DFT results

LAK on r²SCAN geometries run on amorphous InGaZnO4 (cooled at 3 K/ps), In atom (bonded to 5 O; 2.61 Å from the defect) at interstitial H (charge +1; as a hydroxyl; nearest metals Zn at 2.5 Å, In at 2.6 Å, Ga at 2.9 Å, Zn at 2.9 Å and Zn at 3.1 Å) (remark: such values missed their lab check, which had only other elements; a learned potential made the glass; includes a lasting rearrangement of the glass) finished: C_Q(¹¹⁵In) = -240 MHz